Ta5NbC3 [P31m]
functional: DFT-HSE06
formation energy from the elements: -0.8 eV/atom

CsAgBr2I [I4/mmm]
functional: DFT-PBEsol
formation energy from the elements: -1.0 eV/atom